Calculations on CFN (space group I4mm) with HSE06+D3 yield a lowest zone-center optical phonon frequency (negative if imaginary) of 120.0 cm⁻¹.
Calculations on Y4Zn3In (space group R-3m) with MGGAC yield a DOS within ~0.2 eV of EF of 0.714 states/eV per atom.
With sX-LDA, we obtain for CaSbNO2 (space group I4/mcm) an atomic volume of 11.3 Å^3/atom.
With PBEsol, we obtain for MnFePtPd (space group Imm2) a DOS within ~0.4 eV of EF of 1.173 states/eV per atom, a shear modulus (VRH average) of 70.87 GPa, an isotropic Young's modulus in the Voigt–Reuss–Hill (VRH) scheme of 187.5 GPa, a highest phonon frequency at q = 0 for the cell used in the calculation of 232.7 cm⁻¹, a highest spin moment of any atom of 3.402 μB and a Poisson's ratio (Hill) of 0.323.
With r2SCAN, we obtain for Nb5Ag2 (space group I4/mmm) (-2.4% biaxial strain in the (110) plane) an atomic volume of 17.4 Å^3/atom.
Calculations on MgIrRuMnC (space group Pmmm) with r2SCAN (remark: not the ground state) yield a theoretical density of 9.695 g/cm^3, a mean NN distance of 2.176 angstrom, a lattice parameter a of 3.960 angstrom, a length of lattice vector b of 4.078 angstrom, a cell parameter along the c axis of 4.078 angstrom and a Mn-site bond length averaged over the 2 nearest neighbours of 1.980 angstrom.
With HSE06, we obtain for CaInVF6 (space group P312) (uniaxially strained by +2% along [0001]) a calculated band gap of 3.46 eV.
Calculations on Mn6Fe3Co2Ni (space group Cm) (Cm order with 33% unlike pairs) with HSE06 (remark: doubtful: it includes the strain energy of another functional's geometry) yield an E_rel (reference: Cm ordering, 67% unlike pairs) of -0.337 meV per atom.
Calculations on ordered GeS0.375Se0.5Te0.125 (space group P4/mmm) with HSE06 (remark: doubtful: it includes the strain energy of another functional's geometry) yield an E_form of -0.09 eV per atom.
With PBEsol, we obtain for MgP2O6 (space group P-31m) a bulk elastic modulus of 178 GPa.
Calculations on YPtSn (space group F-43m) with PBEsol yield an atomic volume of 23.6 Å^3/atom.
With HSE12s, we obtain for Ti2TaMoCu2 (space group P4mm) a calculated band gap of 0.00 eV.